First-principles data

Ba2CaSeO6 (space group Fm-3m) / r2SCAN with independent particles and G0W0's gap, at 285 nm / double refraction at 285 nm (if that is longer than the direct-gap wavelength): 0.000 / sub-direct-gap refractive index n(285 nm): 2.00